Computed values

With BEEF-vdW against the same mixture, we obtain for LiRh2Al in Fm-3m, no. 225 (compare: mixture) an E(compound) − E(competing-phase mixture) in BEEF-vdW of 12 meV per atom. Calculations on Ba5Ca3Nb9O27 in R3, no. 146 (compare: mixture) with BEEF-vdW against the same mixture relaxed again yield an E(compound) − E(competing-phase mixture) in BEEF-vdW of 47 meV per atom. With BEEF-vdW against the same mixture, we obtain for K3Pd2AuH7 in Pmmm, no. 47 (compare: mixture) an E(compound) − E(competing-phase mixture) in BEEF-vdW of 64 meV per atom. With BEEF-vdW against the same mixture, we obtain for SrBeSi in P-6m2, no. 187 (compare: mixture) an E(compound) − E(competing-phase mixture) in BEEF-vdW of 54 meV per atom.